Calculated properties

VNb3C2N2 [P3m1] | MACE-MPA-0 (machine-learned potential) | formation energy from the elements: -0.53 eV atom⁻¹
Cd3BaO4 [Cmmm] | GGA-PBEsol | formation energy from the elements: -1.40 eV atom⁻¹
RuWO5 [Amm2] | GGA-PBEsol | formation energy from the elements: -1.65 eV atom⁻¹
TiPtSi [P-62m] | r²SCAN | formation energy from the elements: -1.03 eV atom⁻¹
Pd2Pb [P63/mmc] | PET-OMat-S (machine-learned potential) | formation energy from the elements: -0.21 eV atom⁻¹
Ga2AlP3 [F222] | HSE (remark: doubtful: it includes the strain energy of another functional's geometry) | formation energy from the elements: 0.02 eV atom⁻¹
Sc3Zn2In [P4/mmm] | BEEF-vdW | formation energy from the elements: -0.39 eV atom⁻¹
Ta3MnFe2 [P4/mmm] | PET-OMat-S (machine-learned potential) | formation energy from the elements: -0.20 eV atom⁻¹
Ir3PbB [R-3m] | MACE-MPA-0 (machine-learned potential) | formation energy from the elements: 0.01 eV atom⁻¹
Sr2Rh2Ni [Immm] | GGA-PBEsol | formation energy from the elements: -0.12 eV atom⁻¹
K2HfTaO6 [P4/mmm] | GGA-PBEsol | formation energy from the elements: -2.70 eV atom⁻¹
HfPdCuIn [F-43m] | GGA-PBEsol | formation energy from the elements: -0.48 eV atom⁻¹
ScZn2SbO6 [R3] | GGA-PBEsol | formation energy from the elements: -2.06 eV atom⁻¹
CrWNi10 [Cm] | PET-OMat-S (machine-learned potential) | formation energy from the elements: 0.01 eV atom⁻¹
PdSe [Fm-3m] | vdW-DF3-opt2 | formation energy from the elements: -0.21 eV atom⁻¹
CsLi2Br3 [P-4m2] | HSE | formation energy from the elements: -1.79 eV atom⁻¹
ordered InGaTe1.5S1.5 [Cm] | PET-OMat-S+D3(BJ) (machine-learned potential) | formation energy from the elements: -0.44 eV atom⁻¹
SmMn2Sn2 [I4/mmm] | r²SCAN (remark: not the ground state) | formation energy from the elements: -0.39 eV atom⁻¹
CaGeBr6 [Fm-3m] | SOGGA | formation energy from the elements: -0.97 eV atom⁻¹
Pu3Ge [P4mm] | GGA-PBEsol | formation energy from the elements: -0.60 eV atom⁻¹
TiAgNiGa [F-43m] | GGA-PBEsol | formation energy from the elements: -0.25 eV atom⁻¹
ordered Hf0.5Zr0.5Ta0.5Nb0.5Sn [Ama2] | r²SCAN | formation energy from the elements: -0.38 eV atom⁻¹
Au4BSi [C2/m] | r²SCAN | formation energy from the elements: 0.32 eV atom⁻¹
Zr2SnS3Se3 [P3m1] | r2SCAN+rVV10 | formation energy from the elements: -1.29 eV atom⁻¹
Fe3Cu2 [P-3m1] | MACE-MPA-0 (machine-learned potential) | formation energy from the elements: 0.48 eV atom⁻¹
MgPbSn2Te4 [Imma], Imma ordering, 46% unlike pairs | GGA-PBEsol | formation energy from the elements: -0.42 eV atom⁻¹
ordered In0.6Ga0.4P [C2] | SCAN (remark: doubtful: it includes the strain energy of another functional's geometry) | formation energy from the elements: -0.37 eV atom⁻¹
FeCuSe3 [R-3] | r²SCAN (remark: doubtful: it includes the strain energy of another functional's geometry) | formation energy from the elements: -0.11 eV atom⁻¹
In2Cu2Sn3 [I4/mmm] | GGA-PBEsol | formation energy from the elements: 0.09 eV atom⁻¹
ZrNbF6 [Fm-3m] | SevenNet-0 (machine-learned potential) | formation energy from the elements: -2.93 eV atom⁻¹
MnAu6Zn [C2/m] | MS1 (remark: doubtful: it includes the strain energy of another functional's geometry) | formation energy from the elements: -0.21 eV atom⁻¹
TiTaFePt [F-43m] | BLYP (remark: doubtful: it includes the strain energy of another functional's geometry) | formation energy from the elements: -0.37 eV atom⁻¹